r2SCAN+rVV10//rev-vdW-DF2 predicts that the elementary step Ru(OH)F4* + * → RuF4* + OH* on Ru(0001) (remark: this method puts whole depositions too far uphill) has a Δ_rE for separately adsorbed species of -0.22 eV.

r2SCAN+rVV10//rev-vdW-DF2 predicts that CH3C(O)CHCCH2(ads) → CH3C(O)CHCCH(ads) + H(ads) on the Mo(321) surface (remark: not checked against measurements) has a Δ_rE for separately adsorbed species of -0.99 eV.